Calculated properties

Q: What does SevenNet-0 (machine-learned potential) give for a neutral Na interstitial in RbNaF2 [R-3m] (28-atom cell, from the pure elements)?
A: The formation enthalpy is -0.53 eV.

Q: What does DFT (PBEsol) give for Zr2CSi [Pmc21, no. 26]?
A: The density of states within about 0.4 eV of the Fermi energy is 0.305 states/eV per atom.

Task: estimate the PET-OMAD-S (machine-learned potential) result for PbSiGe2 [Cm, no. 8].
Answer: volume per atom 25.9 Å³/atom

Q: What does DFT (PBEsol) give for ZrPtSi2 [Pmn21, no. 31] (remark: without LO-TO splitting)?
A: The highest phonon wavenumber at q = 0 (without LO–TO splitting) is 358 cm-1.

Task: estimate the r2SCAN meta-GGA result for a neutral arsenic antisite on the indium site in CuPt-type In0.5Ga0.5As (supercell of 28 atoms).
Answer: average outward displacement of the defect's nearest neighbors -0.009 Å and maximum change in position of a host atom 0.120 Å

Q: What does DFT (PBE) give for ordered Zr0.25Ti1.75N(010) [Amm2, no. 38] (film thickness 3.5 Å)?
A: The density of states within about 0.2 eV of the Fermi energy is 0.882 states/eV per atom.

Q: What does HSE06@PBE give for a sheet of SnSSe [C2/m, no. 12] (1 layer thick)?
A: The EA is 5.00 eV.

Task: estimate the BLYP result for Fe substituting for Co in half-Heusler HfCoBi [F-43m] (1 in 8).
Answer: total spin magnetic moment of the cell 1 μB and highest spin magnetic moment among all atomic sites 1.033 μB

Q: What does DFT (PBE) give for Na3LiH8O4Cl4 [C2/m]?
A: The mass density is 1.740 g/cm³, the average nearest-neighbor distance is 1.491 Å, the a is 8.317 Å, the b-axis lattice constant is 8.017 Å, the length of lattice vector c is 8.293 Å and the β (conventional cell) is 90.11 °.

Q: What does DFT (PBEsol) give for a sheet of In5GaTe6 (remark: doubtful: the cell and its end members may not have kept one structure)?
A: The alloy formation energy referenced to the corresponding GaTe and InTe sheets is 4.288 meV atom⁻¹.

Q: What does PBE+D3 give for a sheet of CdSnS2 [R3m, no. 160] (1 layer thick)?
A: The electron effective mass m* is 0.30 m_0.

Task: estimate the r2SCAN meta-GGA result for the (100) surface of Fe2Ni3 [C2/m] (10.6 Å film).
Answer: total magnetic moment per atom 1.56 μ_B/atom

Q: What does PET-OMAD-S (machine-learned potential) give for a neutral sulfur antisite on the selenium site (site 2 of 2) in ordered PtS0.5SeTe0.5 [P3m1, no. 156] (24-atom simulation cell, with respect to the elemental phases) (remark: doubtful: it includes the strain energy of another functional's geometry)?
A: The formation enthalpy is 0.06 eV.

Task: estimate the HSE06@PBE result for wurtzite MgTe [P63mc, no. 186].
Answer: calculated band gap 3.14 eV
Measurements on MgTe (P63mc) find a band gap of 3.49 eV (β, wurtzite, direct).

Q: What does SCAN give for Sr substituting for Ca in CaCuO2 [P4/mmm] (1 in 8)?
A: The density of states within about 0.4 eV of the Fermi energy is 0.176 states/eV per atom.

Q: What does HSE06@PBE give for ordered Ba0.5Sr0.5HfO3 [I-42m, no. 121]?
A: The calculated direct band gap is 5.740 eV.

Q: What does LAK give for bronze-phase TiO2(001) (film thickness 12.7 Å) (remark: doubtful: it includes the strain energy of another functional's geometry)?
A: The surface formation energy is 0.65 J/m2.
As measured, TiO2 (rutile, P42/mnm) has a mean surface energy of 2.2 J/m² (anhydrous surface).

Task: estimate the DFT (PBE) result for vacancy-ordered double perovskite Cs2PbCl6(111) (film thickness 18.8 Å).
Answer: ionization energy 6.95 eV

Q: What does DFT-LDA give for the (110) surface of Mn2ZnAl [P4/mmm] (7.7 Å film)?
A: The work function is 4.47 eV.

Q: What does DFT (PBEsol) give for the (001) surface of scheelite-type LuVO4 [I41/a] (11.0 Å film)?
A: The EA is 4.89 eV.

Q: What does DFT (PBEsol) give for Rh2CoNiTi3Al [Amm2, no. 38]?
A: The average distance from Ti to its 8 nearest neighbors is 2.604 Å.

Task: estimate the r2SCAN meta-GGA result for a neutral missing sulfur atom in O3-type NaCrS2 [R-3m, no. 166] (supercell of 28 atoms) (remark: doubtful).
Answer: total spin magnetic moment of the cell 23 μB and highest spin magnetic moment among all atomic sites 3.115 μB

Task: estimate the DFT (PBE) result for AuLiTe4(010) [P2/c, no. 13] (film thickness 13.1 Å) (remark: doubtful: it includes the strain energy of another functional's geometry).
Answer: surface formation energy 0.17 J/m2

Q: What does r2SCAN meta-GGA give for a substitutional aluminum impurity at the niobium site in WNbO4 [P-6m2, no. 187] (1/4 substitution) (remark: doubtful: it includes the strain energy of another functional's geometry)?
A: The ΔE_sub is 0.65 eV.